Task: estimate the r²SCAN+rVV10 result for NaBa2O [Cmme].
Answer: electric field gradient Vzz at Na -0.14 ×10²¹ V/m², asymmetry parameter of the electric field gradient at Na 0.77, Na quadrupolar coupling constant CQ (absolute value) 0.363 MHz, highest-frequency Na NQR line 0.199 MHz, electric field gradient Vzz at Ba 16.4 ×10²¹ V/m² and asymmetry parameter of the electric field gradient at Ba 0.61

Q: What does r²SCAN+U give for Fr2AgPuBr6 [Fm-3m]?
A: The minimum silver–bromine bond distance d_min is 2.85 Å, the minimum plutonium–bromine bond distance d_min is 2.87 Å and the minimum francium–bromine bond distance d_min is 4.05 Å.

Q: What does DFT-r2SCAN give for Ni6SnSi [P4/mmm]?
A: The real part of the relative permittivity at 633 nm is -15 and the imaginary dielectric function ε2(633 nm) is 25.

Q: What does DFT-r2SCAN give for monoclinic Zn2Au4Cu3 [C2/m]?
A: The unscreened plasma energy of the conduction electrons is 7.72 eV, the smallest principal value of unscreened ħω_p is 7.04 eV, the localised surface plasmon Q factor (−ε1/ε2) for 633 nm light is 3.7, the αs (opaque sample) is 20 %, the light transmittance τv of a 10 nm layer is 49 % and the bandwidth of hyperbolic dispersion is 0.00 eV.